Q: What does hybrid DFT (HSE06) give for Sc3AlIn2N6 (Cm) (remark: doubtful: it includes the strain energy of another functional's geometry)?
A: The mixing energy relative to ScInN2 and ScAlN2 in the Cm structure is 35.00 meV per atom.